Calculated properties

aqueous-phase ligand exchange [In(C2H3O2)(H2O)5]²⁺ + C2H3O2⁻ → [In(C2H3O2)2(H2O)4]⁺ + H2O, ligand, in any protonation state: acetate by ωB97M-V/C-PCM//B3LYP-D4 with no outer waters (remark: the same calculation in ωB97M-V/SMD missed its lab check) → log10 of the complex formation constant at 25 °C 17.9
[GaF(H2O)5]²⁺ + F⁻ = [GaF2(H2O)4]⁺ + H2O in aqueous solution by PBE0-D3(BJ)/SMD//B3LYP-D4 with no outer waters (remark: the same calculation in ωB97M-V/SMD missed its lab check; the method's mean absolute error on like measurements is 8.8 log units) → log10 of the complex formation constant at 25 °C 22.8
displacement of 3 H2O from [Ca(H2O)9]²⁺ by Cl⁻ to yield [CaCl(H2O)6]⁺ in water by LC-ωPBE-D3(BJ)/SMD//B3LYP-D4 with no outer waters (remark: the same calculation in ωB97M-V/SMD missed its lab check; the method's mean absolute error on like measurements is 8.8 log units) → log10 of the complex formation constant at 25 °C 9.7
the aqueous equilibrium [Co(H2O)6]²⁺ + CHN4⁻ ⇌ [Co(CHN4)(H2O)5]⁺ + H2O, ligand, in any protonation state: tetrazolate by ωB97M-V/SMD//B3LYP-D4 with no outer waters (remark: this method missed its lab check; the method's mean absolute error on like measurements is 8.1 log units) → log10 of the complex formation constant at 25 °C 5.7, standard Gibbs free energy of reaction at 25 °C -32.4 kJ/mol
aqueous equilibrium [Fe(C2O4)2(H2O)2]⁻ + C2O4²⁻ ⇌ [Fe(C2O4)3]³⁻ + 2 H2O, ligand, in any protonation state: oxalate by PBE0-D3(BJ)/SMD//B3LYP-D4 with 12 explicit outer waters (remark: the same calculation in ωB97M-V/SMD missed its lab check; the method's mean absolute error on like measurements is 2.2 log units) → log10 of the complex formation constant at 25 °C 4.1
ligand substitution in water (C2O4²⁻ + [Au(H2O)4]³⁺ ⇌ [Au(C2O4)(H2O)2]⁺ + 2 H2O), ligand, in any protonation state: oxalate by ωB97M-V/SMD//B3LYP-D4 with 12 explicit outer waters plus a DLPNO-CCSD(T) correction found without them (remark: the same calculation in ωB97M-V/SMD missed its lab check; the method's mean absolute error on like measurements is 2.3 log units) → log10 of the complex formation constant at 25 °C 19.9
the aqueous equilibrium [Al(H2O)6]³⁺ + C3H2O4²⁻ ⇌ [Al(C3H2O4)(H2O)4]⁺ + 2 H2O, ligand, in any protonation state: malonate by DLPNO-CCSD(T)/CBS//B3LYP-D4 plus ωB97M-V/SMD solvation with no outer waters (remark: the same calculation in ωB97M-V/SMD missed its lab check; the method's mean absolute error on like measurements is 9.5 log units) → log10 of the complex formation constant at 25 °C 27.0
complexation equilibrium [Ni(H2O)6]²⁺ + C4H5NO4²⁻ ⇌ [Ni(C4H5NO4)(H2O)3] + 3 H2O in water, ligand, in any protonation state: iminodiacetate by PBE0-D3(BJ)/SMD//B3LYP-D4 with no outer waters (remark: the same calculation in ωB97M-V/SMD missed its lab check; the method's mean absolute error on like measurements is 8.8 log units) → log10 of the complex formation constant at 25 °C 23.1